Calculated properties

With transition-state theory on PBEsol with r2SCAN+rVV10's prefactor, we obtain for a single Cu adatom on Cu(110) under 1.5% of biaxial compression (remark: not checked against measurements; the prefactor is assumed, and may be tenfold off) a rate per path of exchange with a surface atom (25 °C) of 3.9e+06 s⁻¹, a rate per path of exchange with a surface atom (100 °C) of 5.8e+07 s⁻¹, a rate per path of exchange with a surface atom (250 °C) of 1.2e+09 s⁻¹ and a rate per path of exchange with a surface atom (400 °C) of 6.8e+09 s⁻¹.